Simulation summary

With mBJ, we obtain for ordered In$_{0.5}$Ga$_{0.5}$BN$_2$ (space group I$\bar{4}$, #82) a mean electron effective mass of 0.40 electron masses.
Calculations on B1 ZnO with PBEsol yield a mean electron effective mass of 0.18 electron masses. Experiment gives ZnO (P63mc) an electron mass of 0.27 m_e (mean value).
With PBE+D3(BJ), we obtain for wurtzite BeO (space group P63mc) a mean electron effective mass of 0.60 electron masses.
Calculations on NaInO$_2$ (space group R$\bar{3}$m, #166) (-2.25% uniaxial strain along [0001], other dimensions held) with PBEsol yield a mean electron effective mass of 0.28 electron masses.
With MS2, we obtain for rock-salt CaSe (at 4 GPa) a mean electron effective mass of 0.37 electron masses.
Calculations on cubic BAs (space group F$\bar{4}$3m, #216) with PBEsol yield a mean electron effective mass of 0.29 electron masses.
With LDA (VWN), we obtain for ordered Sc$_{0.5}$In$_{0.5}$N (space group R3m, #160) (at 10 GPa) a mean electron effective mass of 0.22 electron masses.
Calculations on SnSi$_5$ (space group I$\bar{4}$m2, #119) with SCAN yield a mean electron effective mass of 0.29 electron masses.
With optB88-vdW, we obtain for BN (space group P$\bar{6}$m2, #187) (-3% biaxial strain in the (0001) plane) a mean electron effective mass of 0.76 electron masses.
Calculations on InP with PBEsol yield a mean electron effective mass of 0.05 electron masses. Experiment gives InP (F-43m) an electron mass of 0.0765 m_e (zincblende).
Calculations on marcasite-type RuP$_2$ (space group Pnnm, #58) with PBEsol yield a mean electron effective mass of 0.66 electron masses.
Calculations on SrPb$_3$F$_8$ (space group Pm$\bar{3}$m, #221) with PBEsol yield a mean electron effective mass of 1.12 electron masses.
Calculations on B2NP (space group P3m1) (+1.5% biaxial strain in the (0001) plane) with r2SCAN (remark: doubtful) yield a mean electron effective mass of 0.47 electron masses.
Calculations on ordered Ge$_{0.5}$Si$_{0.5}$C (space group P$\bar{4}$m2, #115) (+0.5% uniaxial strain along [001]) with mBJ+SOC yield a mean electron effective mass of 0.33 electron masses.
With PBEsol, we obtain for Ga2AlP2Sb (space group I-4m2) a mean electron effective mass of 0.10 electron masses.
With PBEsol, we obtain for zinc-blende CdS (space group F-43m) (at 4 GPa) a mean electron effective mass of 0.12 electron masses. When CdS (P63mc) at ambient pressure is measured, the electron mass is 0.2 m_e (at Γ).